RPBE gives diffusion of the pair of substitutional S and a vacancy on Co sites along the Σ11 (113)[1-10] symmetric tilt grain boundary in fluorite CoSi2 (remark: not checked against measurements; a lower path may exist) a migration barrier Em, [1-10] direction of 3.79 eV.